We ran r2SCAN on B20 iron germanide (100) (top layer Ge, then Fe) and found that its mean tensile surface stress (τ<sub>11</sub> + τ<sub>22</sub>)/2 is 3.0 N/m.
We ran r2SCAN on NbSiSb (001) in P4/nmm (top layer Sb, then Nb) and found that its mean tensile surface stress (τ<sub>11</sub> + τ<sub>22</sub>)/2 is 2.4 N/m.
When the (01-1) surface of VO(S2O7)(SO4) in P-1 (ending in O over 2 O, S, O, VO, O, O, O and S) is calculated with r2SCAN+rVV10, the mean tensile surface stress (τ<sub>11</sub> + τ<sub>22</sub>)/2 is 0.1 N/m.
When FeSc<sub>2</sub>Ge<sub>2</sub> (001) in C2/m (top layer Sc, then Ge) is calculated with r2SCAN, the mean tensile surface stress (τ<sub>11</sub> + τ<sub>22</sub>)/2 is 1.1 N/m.
When ordered Sn<sub>0.2</sub>Ge<sub>0.8</sub>Te (010) in Immm (top layer SnGe<sub>4</sub>Te<sub>5</sub>, then SnGe<sub>4</sub>Te<sub>5</sub>) is calculated with r2SCAN+rVV10, the mean tensile surface stress (τ<sub>11</sub> + τ<sub>22</sub>)/2 is -0.1 N/m.
We ran r2SCAN on the (010) surface of CuZrF6 in P-1 (ending in F over 2 F) and found that its mean tensile surface stress (τ<sub>11</sub> + τ<sub>22</sub>)/2 is 0.1 N/m.
When trigonal antimony triiodide (10-11) (top layer I, then I and Sb) is calculated with r2SCAN+rVV10, the mean tensile surface stress (τ<sub>11</sub> + τ<sub>22</sub>)/2 is 0.0 N/m.
When Al<sub>2</sub>Sr<sub>3</sub>Ge<sub>2</sub> (013) in Immm (top layer Sr, then Al) is calculated with r2SCAN, the mean tensile surface stress (τ<sub>11</sub> + τ<sub>22</sub>)/2 is 0.3 N/m.
We ran r2SCAN on the (110) surface of MgSi16O32 in P2/m (ending in Si (out of Si2O3) over SiO3 (out of Si2O3) and O) and found that its mean tensile surface stress (τ<sub>11</sub> + τ<sub>22</sub>)/2 is 1.1 N/m.
When the (101) surface of Y5SbTe5 in C2/m (ending in Y5SbTe5 over Y5SbTe5) is calculated with r2SCAN+rVV10, the mean tensile surface stress (τ<sub>11</sub> + τ<sub>22</sub>)/2 is 1.1 N/m.
We ran r2SCAN on a (110)-oriented surface of popovite (Cu<sub>5</sub>O<sub>10</sub>As<sub>2</sub>) (top layer CuO, then O) and found that its mean tensile surface stress (τ<sub>11</sub> + τ<sub>22</sub>)/2 is 0.0 N/m.
When the (100) surface of kyawthuite (BiSbO4) in C2/c (ending in half a plane of Bi over O) is calculated with r2SCAN, the mean tensile surface stress (τ<sub>11</sub> + τ<sub>22</sub>)/2 is -0.7 N/m.